{"compound": "barium ruthenium iron oxide Ba2RuFeO6", "space_group": "Fm-3m", "system": "osmium-on-iron substitution (OsFe), site fraction 1/4", "method": "HSE06", "remark": "not the ground state; doubtful", "net spin moment of the cell [μB]": 22, "largest spin moment on one atom [μB]": 4.096}
{"compound": "potassium gold copper arsenide K4AuCuAs2", "space_group": "C2/m", "system": "magnesium-on-gold substitution (MgAu), site fraction 1/4", "method": "PBEsol", "remark": "doubtful", "net spin moment of the cell [μB]": 0.500, "largest spin moment on one atom [μB]": 0.035}
{"compound": "scandium gallium aluminum nitride Sc2Ga3Al3N8", "space_group": "Pm", "system": "neutral vacant nitrogen site (VN) (next to 1 Al and 3 Sc), 32-atom supercell", "method": "r2SCAN", "remark": "doubtful: two programs disagree under PBEsol", "net spin moment of the cell [μB]": 0.999}
{"compound": "monoclinic wolframite ScNbO4", "system": "gallium-on-niobium substitution (GaNb), site fraction 1/4", "method": "r2SCAN", "net spin moment of the cell [μB]": 2.001, "largest spin moment on one atom [μB]": 0.674}
{"compound": "BaScAgS2Se", "space_group": "Cmcm", "system": "cobalt-on-silver substitution (CoAg), site fraction 1/6", "method": "AM05", "net spin moment of the cell [μB]": 2, "largest spin moment on one atom [μB]": 1.708}
{"compound": "Mg3BN3", "space_group": "P4/mmm", "system": "Au substituting for Mg (5-fold site), 1 in 24", "method": "PBEsol", "remark": "doubtful", "net spin moment of the cell [μB]": 1}
{"compound": "BiB2O4F", "space_group": "P32", "system": "germanium-on-boron substitution (GeB) (next to 1 F and 3 O), site fraction 1/6", "method": "TM", "net spin moment of the cell [μB]": 1, "largest spin moment on one atom [μB]": 0.268}
{"compound": "hexagonal InGaO3", "space_group": "P63/mmc", "system": "Mo substituting for In, 1 in 6", "method": "TASK", "net spin moment of the cell [μB]": 3.002, "largest spin moment on one atom [μB]": 2.671}
{"compound": "Ga4N3P", "space_group": "Pmn21", "system": "neutral vacant nitrogen site (VN) (site 2 of 2), 32-atom supercell", "method": "r2SCAN", "remark": "doubtful: the moment doesn't fit the electron count, so bands are partly filled on this k-mesh", "net spin moment of the cell [μB]": 0.500, "largest spin moment on one atom [μB]": 0.034}
{"compound": "tin gallium fluoride SnGaF5", "space_group": "C2/c", "system": "bismuth-on-tin substitution (BiSn), 25% Bi doping", "method": "PBEsol", "net spin moment of the cell [μB]": 1, "largest spin moment on one atom [μB]": 0.174}
{"compound": "trirutile-type NiTa2O6", "system": "aluminum-on-nickel substitution (AlNi), site fraction 1/4", "method": "GAM", "net spin moment of the cell [μB]": 5, "largest spin moment on one atom [μB]": 1.403}
{"compound": "Ti-Co-Pd compound Ti5Co4Pd", "space_group": "P4/mmm", "system": "neutral vacant titanium site (VTi) (site 3 of 3), 40-atom supercell", "method": "r2SCAN", "remark": "doubtful", "net spin moment of the cell [μB]": 12.69}
{"compound": "rubidium silver hafnium sulfide Rb2Ag2HfS4", "space_group": "C222", "system": "antimony-on-hafnium substitution (SbHf), site fraction 1/4", "method": "PBEsol", "net spin moment of the cell [μB]": 1, "largest spin moment on one atom [μB]": 0.150}
{"compound": "L12 CrPd3", "space_group": "Pm-3m", "system": "cobalt-on-chromium substitution (CoCr), site fraction 1/8", "method": "r2SCAN", "remark": "doubtful", "net spin moment of the cell [μB]": 0.366}
{"compound": "MgCdSSe", "space_group": "P3m1", "system": "neutral hydrogen interstitial defect (H(i)), 48-atom supercell", "method": "HSE06", "remark": "doubtful", "net spin moment of the cell [μB]": 0.500, "largest spin moment on one atom [μB]": 0.104}
{"compound": "yttrium manganese tin oxide Y2MnSnO6", "space_group": "R3", "system": "neutral hydrogen interstitial defect (H(i)), 40-atom supercell", "method": "optB88-vdW", "net spin moment of the cell [μB]": 19, "largest spin moment on one atom [μB]": 4.486}